Computed values

crystal & system & theory & remark & result \\
\hline
amorphous In-Zn mixed oxide with a molar In-to-Zn ratio of 1:1 & O atom (neighbours Zn at 2.00 Å (which has 5 O), In at 2.21 Å (6 O), In at 2.24 Å (6 O), Zn at 2.36 Å (6 O); 2.41 Å from the defect) at interstitial H (charge 0; as H on metal; nearest metals Zn at 1.7 Å, In at 2.1 Å, In at 2.4 Å, In at 3.0 Å and In at 3.3 Å) & LAK on r²SCAN geometries & a learned potential made the glass; the structure isn't a minimum in HSE06; this form is never the stable one in HSE06 & integrated s spin density within the atom's PAW sphere 0.005 electrons; p-orbital spin population in the atom's PAW sphere 0.146 electrons \\
amorphous In-Zn mixed oxide with a molar In-to-Zn ratio of 1:2 & Zn atom (neighbours O at 1.92, 1.96, 1.96 and 2.07 Å; H at 1.79 Å; nearest metal Zn at 2.93 Å; 1.79 Å from the defect) at interstitial H (charge 0; as H on metal; nearest metals Zn at 1.7 Å, Zn at 1.8 Å, In at 2.3 Å, In at 2.7 Å and Zn at 3.5 Å) & DFT (r2SCAN) & a learned potential made the glass; this form is never the stable one in HSE06 & integrated s spin density within the atom's PAW sphere -0.009 electrons; p-orbital spin population in the atom's PAW sphere -0.007 electrons; local d spin magnetization in the PAW sphere 0.063 electrons \\
a-InGaZnO$_4$ at a low density of 5.53 g/cm³ & In atom (neighbours O at 2.06, 2.15, 2.15, 2.38 and 2.40 Å; nearest metal Ga at 3.01 Å; 1.93 Å from the defect) with the most spin in its sphere at an O vacancy (charge +1; the missing O was bonded to 2 In and 1 Ga; nearest metals Ga at 1.3 Å, In at 1.9 Å, In at 2.7 Å, Ga at 3.3 Å and Zn at 3.6 Å) & HSE06 on r²SCAN geometries & a learned potential made the glass; this form is never the stable one in HSE06 & integrated s spin density within the atom's PAW sphere 0.073 electrons; p-orbital spin population in the atom's PAW sphere 0.061 electrons; local d spin magnetization in the PAW sphere 0.015 electrons \\
amorphous phase of In-Ga-Zn-O with 2:1:3 cation stoichiometry & O atom (neighbours Zn at 2.03 Å (which has 4 O), In at 2.08 Å (4 O), In at 2.25 Å (4 O), In at 2.31 Å (6 O); 2.71 Å from the defect) at an O vacancy (charge +1; the missing O was bonded to 2 In, 1 Ga and 1 Zn; nearest metals In at 1.9 Å, Zn at 2.2 Å, Ga at 2.3 Å, In at 2.8 Å and Zn at 3.7 Å) & LAK on r²SCAN geometries & a learned potential made the glass; this form is never the stable one in HSE06 & integrated s spin density within the atom's PAW sphere 0.007 electrons; p-orbital spin population in the atom's PAW sphere 0.064 electrons \\